Formula; Space group; Case; Functional; Remark; Result
electron-induced dipolar dissociation of gaseous RhH(OAc)₂ into H⁻ and Rh(OAc)₂⁺; -; -; PBE0-D3(BJ)//ωB97X-D3(BJ); "not checked against measurements; a ground state's spin is unsure"; thermochemical threshold energy at 0 K 10.41 eV
the reaction Al(EtCp)* → Al* + (EtCp)* on Al/Co-terminated CoAl(110); -; -; harmonic transition-state theory on RPBE//rev-vdW-DF2; DFT didn't follow the whole path; "log10 of the forward rate constant in s⁻¹ (200 °C) -3.8; log10 of the forward rate constant in s⁻¹ (300 °C) -1.0; log10 of the forward rate constant in s⁻¹ (400 °C) 1.0; log10 of the backward rate constant in s⁻¹ (300 °C, per site at unit coverages) 8.5; log10 of the reaction probability per collision from the gas (300 °C) -0.2"
wurtzite CoO(0001) with 5.7 bridging OH per nm² (a model of cobalt's native oxide); -; Mo(CO)6 adsorbed, 1.40 nm² cell; HSE06-D3(BJ)//r²SCAN+rVV10; not checked against measurements; molecular adsorption energy (negative if bound) -0.67 eV
amorphous In-Ga-Zn-O (In:Ga:Zn = 1:2:1); -; O atom (bonded to 3 Ga at 1.85 to 1.90 Å) (the higher in coupling of 2 such), defect-free, melt-quenched sample 4; HSE06 on r²SCAN geometries; "such values missed their lab check; a learned potential made the glass"; quadrupole coupling C_Q of ¹⁷O 6.41 MHz
elementary step Al(N(CH₃)₂)3I* → Al(N(CH₃)₂)2I* + N(CH₃)₂* over the Al–Sc-terminated (111) surface of Al₃Sc; -; -; harmonic transition-state theory on RPBE//rev-vdW-DF2; -; "log10 of the forward rate constant in s⁻¹ (200 °C) 7.1; log10 of the forward rate constant in s⁻¹ (300 °C) 8.3; log10 of the forward rate constant in s⁻¹ (400 °C) 9.1; log10 of the backward rate constant in s⁻¹ (300 °C, per site at unit coverages) 3.1"
ZrF₄ (β polymorph), (100) surface; -; reaction Zr(tfac)* + 3 F* → Zr vacancy + ZrF3(tfac)(g) (tfac = trifluoroacetylacetonate) at a top Zr atom (originally bonded to 6 F), surface area of 1.54 nm² per cell; ωB97M-V//r²SCAN+rVV10; not checked against measurements; desorption energy of the etch product 4.24 eV
gas-phase reaction SnBr4 + NH3 → SnBr3(NH2) + HBr; -; -; r²SCAN-D4//PBE0-D3(BJ); "not checked against measurements; the saddle lies below the separated products; the barrier from the reactants' complex may be much higher"; activation enthalpy at 298 K (one step, from separated reactants) 58.9 kJ/mol
coherent epitaxial GaP film on Si(001); -; "P atom (bonded to 1 Si at 2.30 Å and 3 Ga at 2.36 to 2.41 Å; 1.3 Å into the GaP from the interface) in a stack"; HSE06 ΔSCF; "atoms' shifts narrowly missed their lab check; one small model of the interface"; core-level P 2p binding-energy shift (relative to the mean line inside the GaP) 0.14 eV
hexagonal lanthanum oxide; P3̄m1; Sb substituting for La, charge +2, on the O site with 4 La at 2.37 to 2.45 Å, atom: O with 1 Sb at 2.07 Å and 4 La at 2.63 to 2.92 Å, 2.1 Å from the defect; r²SCAN ΔSCF; such values missed their lab check; "core-level O 1s binding-energy shift (relative to the same site in the perfect crystal) 1.03 eV; core-level O 1s binding-energy shift (relative to the mean over O's sites in the perfect crystal) 0.77 eV; initial-state part of the O 1s shift (relative to the same site in the perfect crystal) 0.87 eV; final-state (screening) part of the O 1s shift (relative to the same site in the perfect crystal) 0.16 eV"
gaseous NiCl2(OH2); -; name: aquadichloronickel; ωB97X-D3(BJ); -; "Ni-Cl distance (center to ligand) 2.127 Å; Ni-O distance 2.039 Å; Cl-Ni-Cl angle 160 degrees; Cl-Ni-O angle 98 degrees"
an adatom of O on free-standing monolayer 1T-ZrSe2; -; -; r²SCAN+rVV10; "the same atoms are lower as another defect; a lower state was found; not checked against measurements"; formation energy when neutral (from O2 gas) 1.06 eV
wurtzite zinc oxide; P6₃mc; Se substituting for O, uncharged defects, concentration 1×10^20 cm^-3; HSE06 (partly with r²SCAN force constants) + T-matrix and Boltzmann transport; "the same calculation in r2SCAN missed its lab check; the longest shear waves are probably too slow"; "mean phonon-defect scattering rate from the force-constant change alone (0.5 THz) 0.011 ns⁻¹; mean phonon-defect scattering rate from the force-constant change alone (1 THz) 0.20 ns⁻¹"
Σ5 (210)[001] symmetric tilt grain boundary in rock-salt TiN; -; -; r²SCAN + Landauer transport; "this method missed its lab check on pure metals' clean boundaries; may not be converged"; "specific resistance 1.80 fΩ m²; mean electron reflection probability 68.8 %; Landauer conductance per area 0.3816 ×10¹⁵ S/m²"
ordinary oxygen site in the vicinity of the interface of amorphous Al₂O₃ on amorphous In₃GaZn₂O₈; -; 3.2 Å into the amorphous Al2O3 from interface 1, total charge +1, reaction: O-H → H on another O, sought towards the channel's middle; r²SCAN + transition-state theory with a kT/h prefactor; "one path at one site in one model; not checked against measurements"; "log10 of the zero-point-corrected forward rate per second (at 125 °C) 9.9; log10 of the zero-point-corrected forward rate per second (at 400 °C) 11.3"
twofold-coordinated N with a dangling bond (bonded to two Si) near Si₃N₄/Al₀.₂₅Ga₀.₇₅N interfaces on polar Al₀.₂₅Ga₀.₇₅N faces; -; 3.3 Å into the amorphous Si3N4 from interface 2, the N face, (000-1), of Al0.25Ga0.75N against Si3N4, total charge 0, reaction: N• + H2 → N-H + H; r²SCAN+rVV10; "one path at one site in one model; the released atom ends up bonded, not free; more than one step, with one saddle converged; the reactants have a lower arrangement; not checked against measurements"; forward barrier 0.39 eV
cubic boron nitride; -; Na substituting for B, +1 charge state with 3 unpaired e⁻, excluding scattering by free carriers; PBEsol (partly with r²SCAN force constants) + T-matrix and Boltzmann transport; "the same calculation in r2SCAN missed its lab check on dopants that give free carriers; the defect's scattering is probably a little low; leaves out scattering by the defect's spin or reorientation; from a small supercell, whose images affect the defect strongly"; "lattice thermal conductivity at 300 K (1e17 defects/cm³) 864 W/(m K); lattice thermal conductivity at 300 K (1e18 defects/cm³) 830 W/(m K); lattice thermal conductivity at 300 K (1e19 defects/cm³) 673 W/(m K); lattice thermal conductivity at 300 K (1e20 defects/cm³) 336 W/(m K); lattice thermal conductivity at 300 K (1e21 defects/cm³) 98.2 W/(m K)"
rutile TiO2; -; (110) film clamped to the lattice of IrO2, space group Cmm2, the ideal rutile cell's axes a ≤ b, single domain at 0 K and fixed strain; r²SCAN+rVV10 with PBEsol's Born charges and ε∞; "this method missed its lab check; the cell is polar, so this may be a frozen ferroelectric's response; undoped rutile TiO2 comes out much too soft"; "mean static permittivity 73.9; static permittivity normal to the film 94.8; static permittivity along a 86.0; static permittivity along b 86.0; static permittivity along c 49.5"
gas-phase ligand exchange MoH2Cp2 + Al(CH3)2Cl → MoHCp2Cl + AlH(CH3)2; -; -; r²SCAN-D4//ωB97X-D3(BJ); not checked against measurements; reaction enthalpy at 298 K 113.0 kJ/mol
graphite(0001); -; -; r²SCAN+rVV10; -; work function 4.3 eV
C40 niobium disilicide; P6₂22; -; r²SCAN+SOC; not checked against measurements; "Fermi surface area summed over both spins 15.1 Å⁻²; mean Fermi velocity 4.91 ×10⁵ m/s; density of states at the Fermi level 0.332 states/(eV atom)"
gas-phase ligand-exchange intermediate (reactants WO₂Cl₂ + AlH₃, products WH(O)₂Cl + AlH₂Cl); -; singlet state, old and new bonds both present; PW6B95-D3(BJ)//ωB97X-D3(BJ); not checked against measurements; enthalpy at 298 K relative to the separated reactants -97.0 kJ/mol
β-phase Si₃N₄(0001) covered by 6.0 OH and 6.0 NH per nm²; -; (1,3-cyclohexadiene)(p-cymene)ruthenium adsorbed, A = 1.50 nm² per cell; transition-state theory on ωB97M-V//r²SCAN+rVV10; "not checked against measurements; the slab has a lower form"; "Arrhenius activation energy of molecular desorption (250 °C) 0.90 eV; log10 of the rate constant of molecular desorption in s⁻¹ (150 °C) 7.9; log10 of the rate constant of molecular desorption in s⁻¹ (250 °C) 9.9; log10 of the rate constant of molecular desorption in s⁻¹ (350 °C) 11.3; log10 of the rate constant of molecular desorption in s⁻¹ (450 °C) 12.3"
reaction HiPr-amd* → iPr-amd* + H* on Co/Si-terminated CoSi2(110); -; HiPr-amd: N,N'-diisopropylacetamidine, iPr-amd: N,N'-diisopropylacetamidinate; harmonic transition-state theory on RPBE//rev-vdW-DF2; the reactant is unbound in this method, so this means little; "log10 of the forward rate constant in s⁻¹ (200 °C) 9.2; log10 of the forward rate constant in s⁻¹ (300 °C) 10.0; log10 of the forward rate constant in s⁻¹ (400 °C) 10.5"
O interstitial in a metal–insulator–metal stack of amorphous HfO₂ with Ru(0001) electrodes; -; interface 1, 7.5 Å from the electrode's outermost plane, within the amorphous HfO₂, 10.5×10¹³ per cm²; HSE06; "one site in one model; includes another atom's leaving its site; run without spin"; "charge state at the electrode's Fermi level -2 e; number of Bader electrons that the electrode gains from the defect -0.84; length of the O atom's shortest bond, to Hf 2.02 Å; Bader charge of the O atom -1.35 e"
Pca21 Al:HfO₂ (6.25% Al on the cation sublattice, 1.56% compensating V_O on the O sublattice, dopants filling adjacent (001) cation planes in sequence); -; homogeneous switching, Pca2_1 → Pbcm → Pca2_1 with O crossing the cation planes, stress-free Hf₃₀Al₂O₆₃ cell; r²SCAN+rVV10; "this method missed its lab check; real films switch at far lower fields"; "intrinsic coercive field from the path's steepest slope (forward) 14.0 MV/cm; intrinsic coercive field from the path's steepest slope (backward) 14.0 MV/cm"
HfCl4 adsorbed on α-cristobalite SiO2(101) with 4.9 single silanols per nm²; -; coverage 0.61 per nm², intact; r²SCAN+rVV10; -; "net Bader charge on the adsorbate -0.05 e; vacuum level shift on adsorption 0.42 eV"
O⁺ elimination from GeOBr₂⁺ in vacuum to yield GeBr₂; -; -; ωB97M-V//ωB97X-D3(BJ); not checked against measurements; dissociation energy at 0 K 7.08 eV
N_O in amorphous In-Ga-Zn-O (In:Ga:Zn = 5:1:6); -; first coordination shell of the O site before defect formation: Zn 2.02 Å, In 2.14 Å, Zn 2.24 Å, In 2.36 Å; HSE06; "a learned potential made the glass; not checked against measurements, and a related check on crystals missed; a single hole may be bound too weakly; one site in one model"; effective correlation energy U -0.54 eV
bare NiAl(110); -; "surface Al atom (bonded to 6 Ni and 3 Al, and to F of the adsorbate; 0.2 Å above the adsorbate-free surface's top heavy atom; one of 4 alike) beside intact adsorbed MoF6, coverage 1.08 per nm²"; RPBE ΔSCF on r²SCAN+rVV10 geometries; "its lab check passed, but had no case like this; partly dissociated, with a bond stretched by over 18%; its calibration, in a metal, may not carry over"; core-level Al 2p3/2 binding energy (from the Fermi level, calibrated to one measured line) 72.89 eV
rutile SnO2; P42/mnm; vacancy of Sn, charge -2, spin 1, about Ci symmetry, nucleus: Sn with 6 O at 1.96 to 2.10 Å, 3.83 Å from the atom with the most spin, mean of 2 alike; PBEsol on HSE06 geometries; "this charge is never the stable one; the isotropic part lacks core polarization"; "isotropic ¹¹⁹Sn hyperfine coupling a 29.4 MHz; axial ¹¹⁹Sn hyperfine coupling b (A∥ = a + 2b) -0.17 MHz"
clean Mo(110); -; "MoCl5 adsorbed on a full inhibitor layer of benzenethiol (bound by PhSH → C6H5* + S* + ½ H2; 2.0 per nm²), supercell area 1.54 nm², p_gas = 10 Pa"; transition-state theory on rev-vdW-DF2//r²SCAN+rVV10; "not checked against measurements; with estimated vibrations"; log10 of the equilibrium fractional coverage by the intact molecule, ignoring reactions (400 °C) 0.0
HF adsorbed on bare α-MoO3(010); -; coverage 0.77 per nm², intact; rev-vdW-DF2//r²SCAN+rVV10; not checked against measurements; adsorption energy (negative if bound) -0.19 eV